First-principles data

We ran PBEsol on CeCuOS (P4/nmm, No. 129) and found that its formation energy is -1.98 eV atom⁻¹.
We ran LDA on Mg2HgZnTe2Se2 (Pmm2, No. 25) and found that its formation energy is -0.66 eV atom⁻¹.